{"formula": "F impurity diffusion in bulk bcc-Mo", "xc": "PBEsol", "remark": "the same calculation in r2SCAN missed its lab check", "migration barrier of the interstitial F [eV]": 0.24}
{"formula": "F diffusion along the Σ3(111)[11̄0] symmetric tilt GB in bcc W", "xc": "RPBE", "remark": "the same calculation in r2SCAN missed its lab check", "migration barrier of the interstitial F (along [1-10]) [eV]": 0.46, "migration barrier of the interstitial F (along [11-2]) [eV]": 0.46}